Calculated properties

crystal; case; theory; remark; preferred charge state in the p-type limit (Fermi level at the GaN VBM) [e]; favored charge state under n-type-limit conditions, E_F = E_C of GaN [e]
N3≡Si• + SH near the polar-face Si3N4/GaN interface; interface 2 between GaN (N face, (000-1)) and amorphous Si3N4, 5.1 Å into the Si3N4; TASK; "one site in one model; shallow levels aren't counted; a lower structure may be missing; the passivant also bonds to other atoms; its rebonding leaves an atom further out short of a bond; its depth differs with its charge"; 2; 0.00